First-principles data

rutile SnO2 [P42/mnm], W on Sn's site, charge +1, spin 1/2, about D2h symmetry, nucleus: W with 6 O at 1.95 to 1.99 Å, part of the defect and with the most spin; HSE06 (remark: transition-metal guests' couplings missed their lab check; sensitive to the k-mesh; the orbital term is left out, and may be large; the isotropic part lacks core polarization; in a test radical the isotropic part was over 25% off the all-electron value); b(¹⁸³W) (hyperfine tensor with A∥ = a + 2b) -33.6 MHz
HfZrO4 [Pc], Ga on Hf's site next to W on Hf's site, polar orthorhombic phase, Hf and Zr in alternate (001) planes, charge -2, spin 3/2, about C1 symmetry, nucleus: W with 6 O at 2.05 to 2.20 Å, part of the defect and with the most spin; r2SCAN on HSE06 geometries (remark: transition-metal guests' couplings missed their lab check; the orbital term is left out, and may be large; the isotropic part lacks core polarization; in a test radical the isotropic part was over 25% off the all-electron value); b(¹⁸³W) (hyperfine tensor with A∥ = a + 2b) -2.34 MHz
InGaZnO₄ [P2/m], magnesium-for-zinc substitution neighboring a tungsten-for-indium substitution, Ga and Zn ordered in rows, charge +1, spin 1, on the In site with 6 O at a mean 2.19 Å, about C1 symmetry, nucleus: W with 6 O at 2.02 to 2.12 Å, part of the defect and with the most spin; r2SCAN on HSE06 geometries (remark: transition-metal guests' couplings missed their lab check; sensitive to the k-mesh; rough, as it's sensitive to the k-mesh; the orbital term is left out, and may be large; the isotropic part lacks core polarization; in a test radical the isotropic part was over 25% off the all-electron value); b(¹⁸³W) (hyperfine tensor with A∥ = a + 2b) 14.2 MHz
C [Fd3̄m], substitutional tungsten, charge 0, spin 1, about Td symmetry, nucleus: W with 12 C at 1.86 to 2.59 Å, part of the defect and with the most spin; r2SCAN on HSE06 geometries (remark: transition-metal guests' couplings missed their lab check; the orbital term is left out, and may be large; the isotropic part lacks core polarization; in a test radical the isotropic part was over 25% off the all-electron value); b(¹⁸³W) (hyperfine tensor with A∥ = a + 2b) 0.00 MHz